compound & symmetry & theory & result \\
\hline
Sc-Mg-Nb compound Sc$_2$MgNb & P4/mmm & r²SCAN & theoretical band gap 0.00 eV \\
C$_{13}$H$_{14}$ClN$_3$O$_2$ & P2$_1$ & r²SCAN+rVV10 & E$_{hull}$ 301 meV atom⁻¹; E$_{coh}$ 4.79 eV atom⁻¹; crystallographic density D$_x$ 1.46 g/cm3 \\
ordered AuIn$_{1.5}$Ga$_{0.5}$ & P$\bar{4}$m2 & r²SCAN & ħω_p 7.22 eV; root mean square (RMS) electron velocity on the Fermi surface 12.4 ×10⁵ m/s; resistivity–mean free path product (ρλ) 12.3 ×10⁻¹⁶ Ω m²; smallest principal plasma frequency 7.19 eV; ω$_p$,max 7.24 eV; resistivity–mean free path product along the best axis 12.1 ×10⁻¹⁶ Ω m² \\
TlCuHgBr$_4$ (thallium copper mercury bromide) & P2$_1$/m & r²SCAN+rVV10 & avg. Bader charge (Tl) 0.73 e; avg. Bader charge (Cu) 0.59 e; avg. Bader charge (Hg) 0.65 e; avg. Bader charge (Br) -0.49 e \\